First-principles data

r2SCAN gives the (0 0 1) facet of MgZnTiO4 (magnesium zinc titanium oxide) (P4_122, #91) a surface energy per unit area of 1.2 J m-2. r2SCAN predicts that the (1 0 0) facet of Ba4W3S7 (barium tungsten sulfide) (Fm-3m, #225) has a surface energy per unit area of 0.3 J m-2. r2SCAN predicts that the (2 3 1) facet of Ba12HgPt5O18 (barium mercury platinum oxide) (P-1, #2) has a surface energy per unit area of 0.6 J m-2. r²SCAN+U+rVV10 predicts that the (1 1 0) facet of BiCu2O4 (bismuth copper oxide) (I4_1/a, #88) has a surface energy per unit area of 1.2 J m-2. r2SCAN predicts that the (111) surface of PbGe12Si11O48 (C2) has a surface energy per unit area of 1.0 J m-2. r2SCAN gives the (0 1 1) facet of Bi2Ti2O7 (bismuth titanium oxide) (Ima2, #46) a surface energy per unit area of 0.8 J m-2. r²SCAN+rVV10 predicts that the (1 1 2) facet of Mg3In2Sn3As8 (magnesium indium tin arsenide) (P-42m, #111) (remark: perhaps lowered by a distortion) has a surface energy per unit area of 0.8 J m-2. r2SCAN predicts that the (1 0 0) facet of MgPd4 intermetallic (P2_13, #198) has a surface energy per unit area of 1.5 J m-2. r2SCAN predicts that the (21-30) facet of Ca6IrGa2 intermetallic (P-62m, #189) has a surface energy per unit area of 0.7 J m-2. r2SCAN gives the (1 1 0) facet of LiNi2Al intermetallic (Fm-3m, #225) a surface energy per unit area of 1.6 J m-2. r2SCAN gives a (1 1 0)-oriented LiSiB surface (F-43m, #216) a surface energy per unit area of 1.8 J m-2. r²SCAN+rVV10 gives a (0001)-oriented Rb2LaSb4O12F surface (R-3, #148) (remark: may be polar) a surface energy per unit area of 0.7 J m-2.